triclinic BrI7Mo2O2 in P1 was studied in DFT (LDA), where its V/N equals 27.7 Å³/atom.
Within SevenNet-l3i5 (machine-learned potential), rhombohedral BiLaO6Sc2 in R3 is found to have a V/N of 13.9 Å³/atom.
tetragonal NbO6Pb2Ti in P4/mmm was studied in mBEEF, where its V/N equals 12.8 Å³/atom.
Within DFT-PBEsol, monoclinic Al2GaV3Zn6 in C2/m (-1.5% (001) biaxial strain) is found to have a V/N of 13.2 Å³/atom.
tetragonal NbPd2Ti in P4/mmm was studied in r²SCAN+SOC, where its V/N equals 15.7 Å³/atom.
Within PET-MAD-S 1.6 (machine-learned potential), hexagonal C2MoZr in P63/mmc is found to have a V/N of 11.4 Å³/atom.
trigonal CdO6TeTi in P312 was studied in DFT-HSE06, where its V/N equals 12.4 Å³/atom.
Within mBEEF, tetragonal Co2La2O3S2 in I4/mmm (remark: not the ground state) is found to have a V/N of 16.0 Å³/atom.